DFT results

activated complex through which Ni(CH2CHCH2)2 and AlCl3 exchange ligands in the gas phase to form Ni(CH2CHCH2)Cl and Al(CH2CHCH2)Cl2, singlet PES, step 1/2 by ωB97X-D3(BJ) → magnitude of the imaginary frequency 82 cm-1, Ni-Al distance (additional bond between the two reactants) 2.49 Å, Ni-Al Mayer bond order (additional bond between the two reactants) 0.23, total Hirshfeld charge on the first reactant's atoms 0.23 e
BCl$_{3}$ + BH$_{3}$ → BHCl$_{2}$ + BH$_{2}$Cl TS (ligand exchange, gas phase), singlet PES, step 2/2 by ωB97X-D3(BJ) → magnitude of the imaginary frequency 165 cm-1, B-B distance (additional bond between the two reactants) 2.40 Å, B-B Mayer bond order (additional bond between the two reactants) 0.14, total Hirshfeld charge on the first reactant's atoms 0.03 e
TS(Ni(PF$_{3}$)$_{3}$ + NH$_{3}$ → NiH(NH$_{2}$)(PF$_{3}$)$_{3}$, gas-phase oxidative addition), triplet pathway by ωB97X-D3(BJ) → magnitude of the imaginary frequency 1324 cm-1, P-H distance (additional bond between the two reactants) 2.94 Å, P-H Mayer bond order (additional bond between the two reactants) 0.13, total Hirshfeld charge on the first reactant's atoms 0.07 e, net spin population on the first reactant's atoms 1.27
transition state of the gas-phase reaction Mo(MeCp)(CO)2(NO) + C6H5OH → Mo(OC6H5)(CO)2(NO) + MeCpH, singlet path; second reactant: a molecular model of a phenolic hydroxyl; surface modeled: an oxidised carbon mask, or a resist; MeCpH: 1-methylcyclopentadiene by ωB97X-D3(BJ) → magnitude of the imaginary frequency 1077 cm-1, total Hirshfeld charge on the first reactant's atoms 0.12 e
Rh(CH$_{2}$CHCH$_{2}$)$_{3}$ + SiH$_{2}$I$_{2}$ → Rh(CH$_{2}$CHCH$_{2}$)$_{2}$I + SiH$_{2}$ICH$_{2}$CHCH$_{2}$ TS (ligand exchange, gas phase), singlet pathway by ωB97X-D3(BJ) → magnitude of the imaginary frequency 45 cm-1, total Hirshfeld charge on the first reactant's atoms 0.56 e
saddle point for WCl$_{5}$ + Si(OCH$_{3}$)(OSiH$_{3}$)$_{3}$ → W(OSi(OSiH$_{3}$)$_{3}$)Cl$_{4}$ + CH$_{3}$Cl on the gas-phase potential energy surface, doublet path, step 1 of 2; second reactant: a molecular model of a methoxy group; surface modeled: silica by ωB97X-D3(BJ) → magnitude of the imaginary frequency 777 cm-1, W-C distance (additional bond between the two reactants) 3.56 Å, W-C Mayer bond order (additional bond between the two reactants) 0.20, total Hirshfeld charge on the first reactant's atoms 0.00 e, net spin population on the first reactant's atoms 0.41
the transition state of the gas-phase ligand exchange SiHCl3 + Al(N(CH3)2)3 → SiCl3N(CH3)2 + AlH(N(CH3)2)2, singlet path by ωB97X-D3(BJ) → magnitude of the imaginary frequency 129 cm-1, Si-Al distance (additional bond between the two reactants) 3.01 Å, Si-Al Mayer bond order (additional bond between the two reactants) 0.12, total Hirshfeld charge on the first reactant's atoms 0.00 e
the transition state of the gas-phase abstraction SiCl4 + CH3 → SiCl3 + CH3Cl, doublet path by ωB97X-D3(BJ) → magnitude of the imaginary frequency 404 cm-1, total Hirshfeld charge on the first reactant's atoms -0.09 e, net spin population on the first reactant's atoms 0.67
activated complex through which TiI4 and Al(C2H5)3 exchange ligands in the gas phase to form Ti(C2H5)I3 and Al(C2H5)2I, singlet PES, step 2/2 by ωB97X-D3(BJ) → magnitude of the imaginary frequency 51 cm-1, total Hirshfeld charge on the first reactant's atoms -0.13 e
WO$_{2}$Cl$_{2}$ + Zn(C$_{2}$H$_{5}$)$_{2}$ → WO$_{2}$(C$_{2}$H$_{5}$)Cl + Zn(C$_{2}$H$_{5}$)Cl TS (ligand exchange, gas phase), singlet pathway by ωB97X-D3(BJ) → magnitude of the imaginary frequency 92 cm-1, total Hirshfeld charge on the first reactant's atoms 0.00 e
the transition state of the gas-phase protolysis IrCp(CO)2 + CH3OH → Ir(CH3O)(CO)2 + CpH, singlet path by ωB97X-D3(BJ) → magnitude of the imaginary frequency 813 cm-1, total Hirshfeld charge on the first reactant's atoms 0.06 e
the transition state of the gas-phase protolysis MoCp(CO)2(NO) + N2H4 → Mo(NH2NH)(CO)2(NO) + CpH, singlet path by ωB97X-D3(BJ) → magnitude of the imaginary frequency 1209 cm-1, total Hirshfeld charge on the first reactant's atoms -0.11 e